Calculated properties

At the r2SCAN meta-GGA level, Fe2RhPd in P4/mmm shows an A^U of 0.75.
According to r2SCAN meta-GGA, Ca2RhIrSn4 in Amm2 has a Vzz at the Ir nucleus of -9.81 ×10²¹ V/m², an asymmetry parameter η of the Ir EFG tensor of 0.58, an Ir quadrupolar coupling constant CQ (absolute value) of 193 MHz and a highest-frequency Ir NQR line of 102 MHz.
According to r²SCAN with HSE06 band edges, O at the N position in Sr7GeN6 in Pbcn (Wyckoff position 8d at (0.17, 0.09, 1.0), chemical potentials set by the host's decomposition phases) (remark: further charges may be stable) has an energy of defect formation with the Fermi level at the gap centre of 0.00 eV.
According to r²SCAN+U, MnPdF6 in R-3 has a magnetization M of 0.00 μB/atom.